Calculated properties

[r2SCANh] BaPbO2 (barium lead oxide) (C2/c, monoclinic): magnetic moment = 0.00 μB per atom
[r2SCAN+rVV10] TiAgAu2P5 (titanium silver gold phosphide) (Pm, monoclinic): magnetic moment = 0.00 μB per atom
[r2SCAN+U] MgTi5O10 (P21): magnetic moment = 0.00 μB per atom
[DFT (r2SCAN)] AuAlWO6 (gold aluminum tungsten oxide) (P1, triclinic): magnetic moment = 0.00 μB per atom
[r2SCAN+rVV10] Na2HgTe2 (sodium mercury telluride) (I-42d, tetragonal): magnetic moment = 0.00 μB per atom
[DFT (r2SCAN)] Pt3RhO5 (platinum rhodium oxide) (P4_2/m, tetragonal) (remark: the magnetic order is undecided): magnetic moment = 0.27 μB per atom
[r2SCAN+rVV10] La2LuB3N6 (P-1, triclinic): magnetic moment = 0.00 μB per atom
[r2SCAN+rVV10] InGeSb (P6_3mc, hexagonal): magnetic moment = 0.00 μB per atom
[DFT (r2SCAN)] ErZrSbO5 (P-1, triclinic) (remark: 4f moments left out): magnetic moment = 0.00 μB per atom
[DFT (r2SCAN)] Mn2NiGa intermetallic (I4/mmm, tetragonal) (remark: the magnetic order is undecided): magnetic moment = 0.00 μB per atom
[r2SCAN+rVV10] AlZr2Se6 (aluminum zirconium selenide) (P3m1, trigonal): magnetic moment = 0.00 μB per atom
[r2SCAN+rVV10] Zn2SnO3(CO3) (P2/m, monoclinic): magnetic moment = 0.00 μB per atom
[r2SCAN+rVV10] ScVMoO7 (scandium vanadium molybdenum oxide) (P2_1/c, monoclinic): magnetic moment = 0.00 μB per atom
[r2SCAN+rVV10] Cr2Se2S (C2/c, monoclinic) (remark: the magnetic order is undecided): magnetic moment = 0.00 μB per atom
[DFT (r2SCAN)] CaScCF (P2/m) (remark: the magnetic order is undecided): magnetic moment = 0.02 μB per atom
[DFT-PBEsol] LuFeC (lutetium iron carbide) (P4_2/mmc, tetragonal): magnetic moment = 0.00 μB per atom
[DFT (r2SCAN)] Sr2HgPb (P4/mmm): magnetic moment = 0.00 μB per atom
[r2SCAN+rVV10] La3GaP4 (lanthanum gallium phosphide) (P2_1/m, monoclinic): magnetic moment = 0.00 μB per atom
[r2SCAN+rVV10] Cu2ZnO2 (copper zinc oxide) (P2_12_12_1, orthorhombic): magnetic moment = 0.00 μB per atom
[DFT (r2SCAN)] Ag4TeO5 (I-4m2, tetragonal): magnetic moment = 0.00 μB per atom
[DFT (r2SCAN)] VTlH (vanadium thallium hydride) (P2_1/m, monoclinic): magnetic moment = 0.00 μB per atom
[r2SCAN+rVV10] VSbP (Immm): magnetic moment = 0.00 μB per atom
[DFT (r2SCAN)] CoPd17Si9 (cobalt palladium silicide) (Amm2, orthorhombic) (remark: the magnetic order is undecided): magnetic moment = 0.07 μB per atom
[DFT (r2SCAN)] Hf2Ni9Ge (R3m): magnetic moment = 0.00 μB per atom